Simulation summary

Cu₃MoSe₄ (P4̄3m), double counting: fixed, kelvin: 600 | PBEsol+DMFT at 600 K with a fixed double counting | smaller of the magnetic-ion shares of the valence and conduction band edge states in DMFT, taken as 0 when no gap exists or a wide band sets it: 0.00 %
Cd3Se2S (Cmc21), start: HSE06 | GW (G0W0 from HSE06) | calculated bandgap energy: 2.3 eV
ScNi₂Si₃ (I4/mmm) | PBEsol | formation enthalpy: -0.7 eV/atom
Li4Sr3Si2N6 (C2/m) | r2SCAN | crystal density: 3.91 g cm⁻³ | decomposition energy ΔE_d (compound minus competing phases): -17 meV/atom | E_coh: 4.39 eV/atom
ZnAlSbTe (R3m) | a learned potential, at 300 K with vibrations, on a structure that the potential relaxed and DFT didn't | V(300 K) from an ML potential including phonons: 28.62 Å³/atom
SrSnS₃ (Pnma) | r²SCAN+rVV10 | crystal density: 4.45 g cm⁻³ | decomposition energy ΔE_d (compound minus competing phases): -23 meV/atom | E_coh: 4.27 eV/atom
ZnBe₃Se₄ (I4̄2m) | AFQMC on cohesion (with the RPA's size correction) | AFQMC atomization energy per atom: 3.761 eV/atom | fraction of the cohesive energy due to electron correlation: 31 %
Fe₅Ir₇(061) surface (Cmmm) | r2SCAN | surface energy γ: 2.4 J m-2
BiIrS (P2₁3) | HSE06 | calculated bandgap energy: 1.5 eV
VNi₁₅Sn₄ (P4/mmm) | r2SCAN | B_0: 195 GPa
MgInAlS₄ (I4̄) | r²SCAN+rVV10 | formation enthalpy: -1.2 eV/atom
YZnPO (R3̄m) | HSE06 | net magnetic moment μ: 0.0 μB per atom
Ti₂V₃C₄ (C2/m) | r2SCAN | max. atomic moment: 0.62 μ_B | μ_0M: 0.00 T | magnitude of the spin polarisation P at the Fermi energy: 0.00 % | energy by which FM order is favored over the best competing order: -18 meV per magnetic atom
C₁₂N₂Br₂F₈ (P2₁/c) | r²SCAN+D4 | formation enthalpy: -0.5 eV/atom
Li₃P₁₁ (Cm) | r²SCAN+rVV10 | net magnetic moment μ: 0.0 μB per atom
KRuP (P4/nmm), (001) surface | r²SCAN+rVV10 | work function: 2.3 eV